First-principles data

We ran DFT-r2SCAN on a Si vacancy with added H near the interface of SiO2 on the polar faces of 4H-SiC (3.2 Å into the 4H-SiC from interface 1, the Si face, (0001), of 4H-SiC against SiO2) (remark: one site in one model; the defect moves or rebonds away from this site; a broken-symmetry spin state; not checked against measurements) and found that its binding energy (positive if bound) relative to a free H atom (charge 0 before and after) is 4.31 eV.
We ran DFT (LDA) on wurtzite GaN with Y on 33.3% of the cation sites (stress-free, one quasi-random Ga32Y16N48 cell) (remark: not checked against measurements) and found that its lattice constant a is 3.367 Å and its lattice constant c is 5.245 Å.
We ran r²SCAN+rVV10 on wurtzite-type GaN with scandium substituted on 25% of the cation sites ((0001) film at +2% biaxial strain, one quasi-random Ga36Sc12N48 cell) (remark: this method missed its lab check) and found that its optical permittivity perpendicular to c is 5.79 and its optical permittivity along c is 5.90.
We ran r²SCAN+rVV10 on the etch step *WI3 + *I → WI4(g) (the W is an adatom, and takes I from the terrace) on W(110) with 0.9 I per nm² on its terrace (1.13 nm² cell) (remark: not checked against measurements; a lower path may exist; no saddle was found; the initial surface has a lower form; the open-shell product is less sure) and found that its activation barrier is 8.01 eV.
When Si–O bond cleavage in Si(OH)F₂-OSiH₃ (a cluster model of SiO₂) by F⁻ in aqueous solution (2 further explicit waters, etchant at 1 mol/L, associative path) is calculated with ωB97M-V/C-PCM//B3LYP-D4 (remark: this method missed its lab check; in ωB97M-V/SMD it lies below a neighboring minimum, so is no barrier from that side), the Gibbs energy of the second transition state relative to the separated reactants (Si-O forms, 25 °C) is -3.6 kJ/mol.
When an Al atom (bonded to 4 O at 1.74 to 1.81 Å; 1.4 Å into the amorphous Al2O3 from the interface) in a stack of amorphous Al₂O₃ on an amorphous InGa₃Zn₂O₈ substrate is calculated with r²SCAN ΔSCF on HSE06 geometries (remark: atoms' shifts narrowly missed their lab check; one small model of the interface; the frozen core made Al's shifts 12% off in test molecules), the core-level Al 2p binding-energy shift (relative to the mean line inside the amorphous Al2O3) is -0.14 eV.
When the bond-breaking step that turns adsorbed C₂H₂ into adsorbed CHC plus hydrogen adatom on Al/Sc-terminated Al₃Sc(111) is calculated with harmonic transition-state theory on RPBE//rev-vdW-DF2, the log10 of the forward rate constant in s⁻¹ (200 °C) is -1.3, the log10 of the forward rate constant in s⁻¹ (300 °C) is 1.3, the log10 of the forward rate constant in s⁻¹ (400 °C) is 3.1, the log10 of the backward rate constant in s⁻¹ (300 °C, per site at unit coverages) is 5.4 and the log10 of the reaction probability per collision from the gas (300 °C) is -0.9.
When an O atom (bonded to 3 In and 1 Zn at 1.94 to 2.25 Å) in amorphous In-Zn oxide (In:Zn = 1:1) (defect-free, quenched sample 4) is calculated with HSE06 on r²SCAN geometries (remark: such values missed their lab check; a learned potential made the glass), the quadrupole coupling C_Q of ¹⁷O is 2.02 MHz.
When the reaction Ru(CH2CHCHCH2)(PhEt)* → Ru(CH2CHCHCH2)* + PhEt* on Ru(0001) (PhEt: ethylbenzene) is calculated with harmonic transition-state theory on optB88-vdW//rev-vdW-DF2 (remark: the same calculation in rev-vdW-DF2 missed its lab check on barriers), the log10 of the forward rate constant in s⁻¹ (200 °C) is 11.9, the log10 of the forward rate constant in s⁻¹ (300 °C) is 12.1, the log10 of the forward rate constant in s⁻¹ (400 °C) is 12.3, the log10 of the backward rate constant in s⁻¹ (300 °C, per site at unit coverages) is 3.5 and the log10 of the reaction probability per collision from the gas (300 °C) is 0.0.
When an O atom (bonded to 3 In and 1 Zn; 3.14 Å from the defect) at interstitial H (charge -1; as a hydroxyl; nearest metals In at 2.5 Å, In at 2.6 Å, In at 2.8 Å, In at 2.8 Å and Zn at 3.4 Å) in amorphous In-Ga-Zn-O (In:Ga:Zn = 10:1:1) is calculated with LAK on r²SCAN geometries (remark: such values missed their lab check; a learned potential made the glass; it may ionize in a larger cell; metals trap two of the electrons, and in HSE06 such forms are almost never as stable as charge +1), the quadrupole coupling C_Q of ¹⁷O is 2.01 MHz.
We ran a collision-limit estimate on ωB97M(2)//PBE0-D3(BJ) with Lindemann falloff on the gas-phase reaction SiBrI3 → SiBrI2 + I (remark: not checked against measurements) and found that its log10 of an upper bound on the rate constant in s⁻¹ (300 °C, in 100 Pa of N2) is -9.8.
We ran r²SCAN on HSE06 geometries on a pair made of Ge-site P and a Si monovacancy in zinc-blende SiGe (an ordered alloy, charge -2, spin 1/2, about Cs symmetry, nucleus: Ge with 3 Si at 2.42 to 2.47 Å, with the most spin, mean of 2 alike) and found that its net spin on the atom (in its Voronoi cell) is 0.194 electrons.
We ran r²SCAN+rVV10 on rescaled r²SCAN geometries on O at a vacancy trap on the Ru sublattice of RuSi (No. 221) (remark: not checked against measurements) and found that its log10 of the vacancies per host atom needed to trap half of the O (100 °C) is -35.1, its log10 of the vacancies per host atom needed to trap half of the O (400 °C) is -19.7 and its log10 of the vacancies per host atom needed to trap half of the O (800 °C) is -12.5.
When [Cu(OH)₃(H₂O)]⁻ in aqueous solution (square planar, doublet) is calculated with B3LYP-D4/C-PCM with no outer waters, the highest harmonic wavenumber is 3833 cm-1.
We ran DFT-HSE06 on Al-site K in AlN (in its lowest form at each charge) (remark: not checked against measurements) and found that its change in formation energy at a hydrostatic volume change of -1.5% (charge -1, Fermi level at the valence band top) is 318 meV, its change in formation energy at a hydrostatic volume change of +1.5% (charge -1, Fermi level at the valence band top) is -317 meV, its change in formation energy at -2% biaxial strain in the (001) plane (charge -1, Fermi level at the valence band top) is 828 meV, its change in formation energy at +2% biaxial strain in the (001) plane (charge -1, Fermi level at the valence band top) is -904 meV, its change in formation energy at -1% strain under uniaxial stress along [100] in the most favourable orientation (charge -1, Fermi level at the valence band top) is 142 meV and its change in formation energy at +1% strain under uniaxial stress along [100] in the most favourable orientation (charge -1, Fermi level at the valence band top) is -169 meV.
When a free-standing 0.44 nm thick (110) film of Au (Fm-3m) (3 atomic layers) is calculated with RPBE on rescaled r²SCAN geometries (remark: this method missed its lab check on elements' work functions), the work function is 4.98 eV.
We ran a collision-limit estimate on CCSD(T)//PBE0-D3(BJ) on the gas-phase reaction AlCl3(NH3) → AlCl3 + NH3 (remark: not checked against measurements) and found that its log10 of an upper bound on the high-pressure rate constant in s⁻¹ (200 °C) is 0.3, its log10 of an upper bound on the high-pressure rate constant in s⁻¹ (300 °C) is 3.2 and its log10 of an upper bound on the high-pressure rate constant in s⁻¹ (400 °C) is 5.3.
When H interstitial in amorphous In-Ga-Zn-O (In:Ga:Zn = 3:2:1) is calculated with HISS (remark: a learned potential made the glass; leaves out levels buried in the valence band), the standard deviation over sites of the filled Kohn-Sham level of H (charge -1) is 0.21 eV.
We ran r²SCAN+rVV10 on the reaction Cl* + H* → HCl(g) (recombinative desorption) with one atom from each of two neighbouring top atoms that aren't dimerised (SiH-Cl and SiH-H) on otherwise H-covered Si(001)-2×1 under +1.5% in-plane strain (2.44 nm² cell) and found that its Cl-H distance at the transition state (a bond that the reaction forms) is 1.92 Å, its Si-H distance at the transition state (a bond that the reaction breaks) is 1.71 Å, its Si-Cl distance at the transition state (a bond that the reaction breaks) is 3.16 Å and its lower bound on the transition state's imaginary frequency is 612 cm-1.
When SiHCl* dissociation to SiH* + Cl* over the hexagonal MoSi₂(10-11) surface with Si termination is calculated with r²SCAN+rVV10//rev-vdW-DF2 (remark: the same calculation in rev-vdW-DF2 missed its lab check; the saddle has no imaginary mode on a rigid slab; the surface itself rearranges), the activation barrier from the adsorbed reactant is 0.14 eV.
We ran DFT-r2SCAN on migration of the O interstitial in Hf (No. 194) (at the highest saddle for diffusion in three dimensions, O next to 3 Hf) and found that its shortest O-Hf distance is 2.00 Å, its distance of O from the nearest ideal Hf site is 1.82 Å and its length of O's hop is 2.09 Å.
We ran rev-vdW-DF2//r²SCAN+rVV10 on the etch step (*O)2SiF2 + PF3(g) → (*O)SiF3 + *OPF2 (PF3 breaking the Si-O back bond) on α-quartz SiO₂(0001) with a geminal silanol density of 9.7 nm⁻² (1.44 nm² cell) (remark: not checked against measurements) and found that its adsorption energy before reaction (negative if bound) is -0.20 eV, its reaction energy (from the separated reactants to the product) is 1.81 eV and its reaction energy (from the separated reactants to the product, at the best site found) is 1.35 eV.
We ran collision-limit rate theory on r²SCAN-D4//ωB97X-D3(BJ) on the gas-phase ligand exchange WO2Cl2 + BH3 → WH(O)2Cl + BH2Cl (remark: not checked against measurements; no saddle was found, and the real rate may be far lower) and found that its log10 of an upper bound on the rate constant in cm³ molecule⁻¹ s⁻¹ (100 °C, high-pressure limit) is -13.2, its log10 of an upper bound on the rate constant in cm³ molecule⁻¹ s⁻¹ (200 °C, high-pressure limit) is -12.1, its log10 of an upper bound on the rate constant in cm³ molecule⁻¹ s⁻¹ (300 °C, high-pressure limit) is -11.4 and its log10 of an upper bound on the rate constant in cm³ molecule⁻¹ s⁻¹ (400 °C, high-pressure limit) is -10.9.
We ran r²SCAN+rVV10 on ZnO in the B4 (wurtzite) structure (stress-free, single domain) and found that its piezoelectric constant e33 is 1.33 C/m², its piezoelectric constant e31 is -0.67 C/m², its piezoelectric constant e15 is -0.53 C/m² and its piezoelectric constant e31,f of a clamped film is -1.38 C/m².
We ran r²SCAN ΔSCF on r²SCAN+rVV10 geometries on an N atom (bonded to 2 C and Zr; one of 2 alike) of intact adsorbed Zr(NMe2)4 on clean (110) surface of NiAl (coverage 1.08 per nm²) (remark: its lab check passed, but had no case like this; the hole is probably overscreened in this small cell) and found that its core-level N 1s binding energy (from the Fermi level, calibrated to one measured line) is 398.06 eV.
When wurtzite AlN co-doped with Be (8.33% of cation sites) and Si (8.33% of cation sites) (stress-free, one quasi-random Al40Be4Si4N48 cell) is calculated with DFT-HSE06, the static permittivity perpendicular to c (at fixed strain) is 8.12 and the static permittivity along c (at fixed strain) is 9.72.
When an O atom (bonded to 1 In and 2 Zn; 3.92 Å from the defect) at an O vacancy (charge 0; the missing O was bonded to 2 In and 1 Zn; nearest metals Zn at 1.6 Å, In at 1.9 Å, In at 2.5 Å, Ga at 3.0 Å and Ga at 3.5 Å) in reduced-density amorphous InGaZnO₄ (ρ = 4.75 g cm⁻³) is calculated with HSE06 on r²SCAN geometries (remark: such values missed their lab check; a learned potential made the glass), the quadrupole coupling C_Q of ¹⁷O is 5.59 MHz.
We ran RPBE//rev-vdW-DF2 on the reaction HiPr-amd* → iPr-amd* + H* on Co/Si-terminated CoSi2(110) (HiPr-amd: N,N'-diisopropylacetamidine, iPr-amd: N,N'-diisopropylacetamidinate) (remark: the reactant is unbound in this method, so this means little) and found that its activation barrier from the adsorbed reactant is 0.50 eV.
We ran DD-PBE0 on HSE06 geometries on a pair made of Hf-site Al and a H interstitial in monoclinic HfO₂ (No. 14) (charge -1, spin 1/2, about C1 symmetry, nucleus: Hf with 7 O at 2.07 to 2.23 Å, 3.26 Å from the atom with the most spin) (remark: this charge is never the stable one) and found that its net spin on the atom (in its Voronoi cell) is 0.142 electrons.
When C6* chain scission to 2 CCC* on Rh(111) (chain-C6: a chain of bare carbon atoms) is calculated with RPBE//rev-vdW-DF2 (remark: the surface itself rearranges), the activation barrier from the adsorbed reactant is 1.57 eV.
When B2 YAu (r2SCAN structure) is calculated with PBEsol + Boltzmann transport with a constant mean free path (remark: not checked against measurements), the transverse orbital magnetoresistance Δρ/ρ (averaged over three axes, with field times mean free path at 100 T nm) is 0.60 %, the transverse orbital magnetoresistance Δρ/ρ (averaged over three axes, with field times mean free path at 1000 T nm) is 20 %, the longitudinal orbital magnetoresistance Δρ/ρ (averaged over three axes, with field times mean free path at 100 T nm) is 0.21 % and the longitudinal orbital magnetoresistance Δρ/ρ (averaged over three axes, with field times mean free path at 1000 T nm) is 4.7 %.
We ran DFT-HSE06 on interstitial H next to interstitial H in HfSiO4 (I41/amd) (charge -1, spin 1/2, about C2 symmetry, nucleus: Hf with 8 O at 2.11 to 2.31 Å, 3.1 Å from the atom with the most spin, mean of 2 alike) (remark: this charge is never the stable one; the isotropic part lacks core polarization) and found that its isotropic ¹⁷⁷Hf hyperfine coupling a is 6.93 MHz and its axial ¹⁷⁷Hf hyperfine coupling b (A∥ = a + 2b) is 0.31 MHz.